First-principles data

## Ba3Ru2O7 [I4/mmm]
r²SCAN+U results
remark: the magnetic order is undecided
net magnetization: 0.33 μB per atom

## Cu2BeGeSe4 [I-42m]
r²SCAN+rVV10 results
net magnetization: 0.00 μB per atom

## Pr2Ni2Sn [Immm]
DFT (r2SCAN) results
remark: 4f moments left out
net magnetization: 0.00 μB per atom

## MoPd7 [C2/m]
DFT (r2SCAN) results
net magnetization: 0.00 μB per atom

## CaAg10Al2 [C2/m]
DFT (r2SCAN) results
net magnetization: 0.00 μB per atom

## magnesium aluminium oxide [Cmcm]
DFT (r2SCAN) results
net magnetization: 0.00 μB per atom

## Sc5Sb2Se [Pnma]
r²SCAN+rVV10 results
net magnetization: 0.00 μB per atom

## disilver carbonate [P21/m]
DFT (r2SCAN) results
net magnetization: 0.00 μB per atom

## CaAgBi2 [P4/nmm]
r²SCAN+rVV10 results
net magnetization: 0.00 μB per atom

## HoCoGa3Ge [I4mm]
r²SCAN+rVV10 results
remark: 4f moments left out
net magnetization: 0.00 μB per atom

## Ba2LaPaO6 [Fm-3m]
DFT (r2SCAN) results
net magnetization: 0.00 μB per atom

## Nd8Cr7IrO24 [P-1]
r²SCAN+U results
remark: 4f moments left out
net magnetization: 0.07 μB per atom

## CdAu2SnTe2Se2 [C2]
r²SCAN+rVV10 results
net magnetization: 0.00 μB per atom

## Sc5Se5S2 [C2/m]
DFT (r2SCAN) results
net magnetization: 0.00 μB per atom

## Ag2GeSeS2 [Imm2]
r²SCAN+rVV10 results
net magnetization: 0.00 μB per atom

## rhombohedral sodium metaniobate [R3c]
r²SCAN+rVV10 results
net magnetization: 0.00 μB per atom

## Y3CuSi2 [Pnma]
DFT (r2SCAN) results
net magnetization: 0.00 μB per atom

## ordered Cu2Cd0.125Zn0.875SiS4 [Cm]
r²SCANh results
net magnetization: 0.00 μB per atom

## Mg2GaCr3S8 [R-3m]
DFT (r2SCAN) results
net magnetization: 0.00 μB per atom

## Ge2Te3 [R-3m]
r²SCAN+rVV10 results
net magnetization: 0.00 μB per atom

## Nd2CuGe3 [Fmmm]
DFT (r2SCAN) results
remark: 4f moments left out
net magnetization: 0.00 μB per atom

## Mn3MoSe6 [R-3]
DFT (r2SCAN) results
net magnetization: 0.92 μB per atom

## Pu3Sb4 [I-43d]
r²SCAN+rVV10 results
net magnetization: 0.00 μB per atom

## strontium gallate [P21/c]
hybrid DFT (HSE06) results
net magnetization: 0.00 μB per atom